Simulation summary

gas-phase reaction Ru(C2H5)Cp(CO)2 + SiF(OH)(OSiH3)2 → Ru(OSiF(OSiH3)2)Cp(CO)2 + C2H6, second reactant: a molecular model of a silanol beside a fluoride; surface modeled: silica / transition-state theory with Eckart tunneling on PW6B95-D3(BJ)//ωB97X-D3(BJ) (remark: not checked against measurements; one step's saddle wasn't found in DFT) / log10 of the rate constant in cm³ molecule⁻¹ s⁻¹ (100 °C, high-pressure limit): -33.3 / log10 of the rate constant in cm³ molecule⁻¹ s⁻¹ (200 °C, high-pressure limit): -30.0 / log10 of the rate constant in cm³ molecule⁻¹ s⁻¹ (300 °C, high-pressure limit): -27.7 / log10 of the rate constant in cm³ molecule⁻¹ s⁻¹ (400 °C, high-pressure limit): -26.1
HfO<sub>2</sub> in Pca2<sub>1</sub>, substitutional Al on the Hf site adjacent to substitutional Y on the Hf site (Al<sub>Hf</sub>–Y<sub>Hf</sub>), charge -1, spin 1/2, about C1 symmetry, nucleus: Hf with 7 O at 2.06 to 2.30 Å, 3.58 Å from the atom with the most spin / DD-PBE0 on HSE06 geometries (remark: this charge is never the stable one; the electron may be partly the host's own; the isotropic part lacks core polarization) / isotropic ¹⁷⁷Hf hyperfine coupling a: -4.71 MHz / axial ¹⁷⁷Hf hyperfine coupling b (A∥ = a + 2b): 0.33 MHz
α-In<sub>2</sub>Se<sub>3</sub>-type single layer of GaInSe<sub>2</sub>Te whose five atomic planes run Se, Ga, Te, In, Se from the bottom up, the polar form is the one with its fourfold metal below, uniform polarization reversal at fixed lattice, at the transition state / r2SCAN+rVV10 (remark: not checked against measurements; rough, as the gap is nearly or fully closed) / shortest Ga-Se distance (Ga with 6 neighbors): 2.56 Å / longest Ga-Se distance (Ga with 6 neighbors): 2.62 Å / shortest Ga-Te distance (Ga with 6 neighbors): 2.72 Å / longest Ga-Te distance (Ga with 6 neighbors): 3.08 Å / shortest In-Se distance (In with 4 neighbors): 2.63 Å / longest In-Se distance (In with 4 neighbors): 2.64 Å
zero-bias MIM junction of FE Hf<sub>0.5</sub>Zr<sub>0.5</sub>O<sub>2</sub>(111) (Pca2_1) with Ru(0001) on both sides, 6 cation planes thick, ordered alloy, hcp Ru strained to fit the film, abrupt single-domain model, polarization counted from cubic fluorite, with Sr in place of all the outermost cations and 1 O removed for each outermost cation at its top interface, polarized toward the top interface / RPBE on r2SCAN+rVV10 geometries (remark: the same calculation in HSE06 missed its lab check; rough, as the potential in the film isn't linear) / electron barrier (interface that the polarization points away from): 1.47 eV / electron barrier (interface that the polarization points toward): 2.51 eV / hole barrier (interface that the polarization points away from): 2.74 eV / hole barrier (interface that the polarization points toward): 1.70 eV
pristine Ru(0001), Cl atom (in Cl4W; bonded to W, and to Ru of the surface; one of 3 alike) of reacted WCl6 (split into Cl4W (on Ru) and 2 × Cl (on Ru)), coverage 0.99 per nm² / RPBE ΔSCF on r2SCAN+rVV10 geometries (remark: not checked against measurements; other products may be lower) / core-level Cl 2p3/2 binding-energy shift (relative to Cl bonded to W in gaseous WCl6, after adding the adsorbate-free surface's work function): -1.83 eV
aqueous conversion of [Sn(HSO4)(SO4)(OH)(H2O)3] (octahedral, singlet, ligand bound by 2 sulfuryl O, protonated at sulfuryl O) to [Sn(HSO4)2(OH)2(H2O)2] (octahedral, singlet, ligand bound by 2 sulfuryl O, protonated at sulfuryl O ×2), balanced by liquid water; ligand, in any protonation state: sulfate / r2SCAN-D4/SMD//B3LYP-D4 with no outer waters (remark: not checked against measurements) / standard Gibbs energy change at 25 °C: 6.3 kJ/mol
the reaction Ni(CH2CHCH2)(Cp)* → Ni(cyclo[CCHCHCHCH])(CH2CHCH2)* + H* on Ni/Si-terminated NiSi(111) precovered with 4.3 I per nm², 1.16 nm² cell / rev-vdW-DF2 (remark: this method missed its lab check on clean surfaces' barriers; the barrier may be too high, as the path starts above the reactants' lowest state; the layer rearranges into a higher form than its reference, and a lower one may exist; any barrier to entering the layer is left out) / energy of the transition state relative to the gas-phase reactant: 0.07 eV
Rh–ring bond cleavage in adsorbed Rh(cyclo[C(CHCH<sub>3</sub>)CHCHCHCH]) on Rh(100), giving Rh* and cyclo[C(CHCH<sub>3</sub>)CHCHCHCH]* / r2SCAN+rVV10//rev-vdW-DF2 (remark: the same calculation in rev-vdW-DF2 missed its lab check; an adsorbate's ring lies on the surface, and has nearly left its metal; DFT didn't follow the whole path) / activation barrier from the adsorbed reactant: 0.65 eV
amorphous In-Zn oxide (In:Zn = 1:2), O atom (bonded to 2 In and 2 Zn at 1.95 to 2.48 Å), defect-free, quenched sample 6 / r2SCAN with semicore states (remark: such values missed their lab check; a learned potential made the glass) / quadrupole coupling C_Q of ¹⁷O: 2.04 MHz
a single Ag adatom on monolayer MoS2 under 3% of biaxial tension / transition-state theory on r2SCAN+rVV10 (remark: this method missed its lab check on barriers; only a scale, as the barrier is under 3 kT) / rate per path of hopping in the easiest direction (25 °C): 9.6e+10 s⁻¹ / rate per path of hopping in the easiest direction (100 °C): 1.6e+11 s⁻¹ / rate per path of hopping in the easiest direction (250 °C): 3e+11 s⁻¹ / rate per path of hopping in the easiest direction (400 °C): 4.3e+11 s⁻¹
NiSi<sub>2</sub>, close-packed A-step edge (square microfacet) on the (111) face, fluorite structure, unreconstructed, one layer high / GGA-PBEsol (remark: not checked against measurements; not resolved from the numerical error) / step-step repulsion coefficient A (in an energy per length of A/w² for terraces of width w): -834 meV Å
non-crystalline In<sub>2</sub>O<sub>3</sub>, O atom (bonded to 4 In at 2.14 to 2.32 Å), defect-free, quenched sample 5 / LAK on r2SCAN geometries (remark: such values missed their lab check; a learned potential made the glass) / quadrupole coupling C_Q of ¹⁷O: -2.34 MHz